diamond cubic silicon (Fd-3m, No. 227), S<sub>Si</sub>-H<sub>i</sub> associate, ground-state structure at each charge state q by r²SCAN → (0/1+) level relative to the valence band maximum 0.76 eV, dε(+1/0)/dP, referenced to the VBM -6 meV/GPa, pressure coefficient of the depth of the (+1/0) charge transition level below the conduction band edge -11 meV/GPa
P on Se's site in free-standing monolayer WSe2 (2H) under 2% biaxial compression by HSE06 (remark: depends on the cell's size; such values missed their lab check) → acceptor ionization energy (1-/0) 0.51 eV, (1-/0) level's depth below the conduction band minimum 1.64 eV, ε(0/-1) vs. vacuum -4.89 eV
InAlP2 (P-4m2), interstitial B by HSE06 (remark: a charge may not be stable; a lower state may be missing; this method missed its lab check) → (2-/1-) level relative to the valence band maximum 2.26 eV, (2-/1-) level's depth below the conduction band minimum 0.01 eV
HZO (Pc, No. 7), Y<sub>Hf</sub>-V<sub>O</sub> associate, chemically ordered alloy, most stable configuration at every charge state by HSE06 (remark: not checked against measurements) → (0/1+) level relative to the valence band maximum 3.88 eV, dε(+1/0)/dP, referenced to the VBM -6 meV/GPa, pressure coefficient of the depth of the (+1/0) charge transition level below the conduction band edge 17 meV/GPa
rutile germanium dioxide (P4<sub>2</sub>/mnm, No. 136), point defect Si<sub>O</sub> by r2SCAN with HSE06 band edges (remark: an unsure finite-size correction; the host's gap may be too narrow) → (4+/6+) level relative to the valence band maximum 1.36 eV, (4+/6+) level's depth below the conduction band minimum 2.40 eV
α-gallium nitride, As<sub>N</sub>-N<sub>i</sub> associate, overall spin moment 1 μB when the defect charge is +2, 0 μB when it is +1 by HISS (remark: it has rearranged away from the named sites; one charge is never the lowest (negative U); the pair isn't bound at some charges; this method missed its lab check) → (1+/2+) level relative to the valence band maximum 1.44 eV, (1+/2+) level's depth below the conduction band minimum 2.62 eV
wurtzite ZnO (P63mc), F on O's site next to interstitial H, net spin 1 μB at charge +1 and 0 μB at charge 0 by HISS (remark: one charge is never the lowest (negative U); the pair isn't bound at some charges; this method missed its lab check) → (0/1+) level relative to the valence band maximum 1.63 eV, donor ionization energy (0/1+) 1.84 eV
4H-silicon carbide, Sc<sub>Si</sub>-V<sub>C</sub> associate, hexagonal C site plus cubic (k) Si site, M(q = 0) = 1 μ_B, M(q = -1) = 0 μ_B by r²SCAN (remark: the spin is unsure; this method missed its lab check) → acceptor ionization energy (1-/0) 1.70 eV, (1-/0) level's depth below the conduction band minimum 0.91 eV